First-principles data

r²SCAN+rVV10, averaged at 300 K gives orthorhombic Ca2Si (space group Pnma) an average hole effective mass of 0.54 m_0.
r²SCAN+rVV10, averaged at 300 K gives GaGeTe (gallium germanium telluride) (space group P3̄m1) an average hole effective mass of 0.39 m_0.
r²SCAN, averaged at 300 K predicts that Zn₂P₂Se₆ (zinc phosphorus triselenide) (space group P3̄1m) has an average hole effective mass of 0.56 m_0.
a calculation of effective masses (r²SCAN on HSE06's structure, without spin-orbit coupling) gives Cd₂P₃I (space group C2/c) an average hole effective mass of 0.70 m_0, an electron density-of-states effective mass of 0.48 m_0, a m*e along the lightest axis of 0.24 m_0, a heaviest principal electron mass of 0.37 m_0, an energy of the next band above the CBM at the same k-point, relative to the CBM of 0.97 eV and a DOS effective mass md* for holes of 1.09 m_0.
r²SCAN, averaged at 300 K predicts that KFeSe₂ (space group I4̄m2) has an average hole effective mass of 0.95 m_0.
a calculation of effective masses (r²SCAN on HSE06's structure, without spin-orbit coupling) predicts that RbMgBO₃ (space group P2₁3) has an average hole effective mass of 6.19 m_0, an electron density-of-states effective mass of 0.51 m_0, a m*e along the lightest axis of 0.52 m_0, a heaviest principal electron mass of 0.52 m_0, an energy of the next band above the CBM at the same k-point, relative to the CBM of 1.85 eV and a DOS effective mass md* for holes of 19.61 m_0.
a calculation of effective masses (r²SCAN on HSE06's structure, without spin-orbit coupling) predicts that CaPtO₃ (space group Cmcm) has an average hole effective mass of 2.48 m_0, an electron density-of-states effective mass of 3.86 m_0, a m*e along the lightest axis of 0.77 m_0, a heaviest principal electron mass of 6.42 m_0, an energy of the next band above the CBM at the same k-point, relative to the CBM of 0.05 eV and a DOS effective mass md* for holes of 7.54 m_0.
r²SCAN, averaged at 300 K predicts that Li₂Ge₂O₅ (lithium digermanate) (space group Ccc2) has an average hole effective mass of 4.56 m_0.
r²SCAN, averaged at 300 K predicts that Li₂BiSeBr₃ (space group R3m) has an average hole effective mass of 2.43 m_0.
r²SCAN+rVV10, averaged at 300 K gives Zn₃TeO₆ (zinc orthotellurate) (space group R3) an average hole effective mass of 3.41 m_0.
r²SCAN, averaged at 300 K gives Rb2AgPdCl5 (space group P4/mmm) an average hole effective mass of 0.493 m_0.
r²SCAN, averaged at 300 K gives stannite copper cadmium tin sulfide (space group I4̄2m) an average hole effective mass of 0.90 m_0.